Calculated properties

| Compound | Symmetry | Theory | avg. Bader charge (Sc) [e] | avg. Bader charge (Zr) [e] | avg. Bader charge (In) [e] |
|---|---|---|---|---|---|
| Sc₂Zr₅In | Amm2 | DFT (r2SCAN) | 1.19 | -0.17 | -1.52 |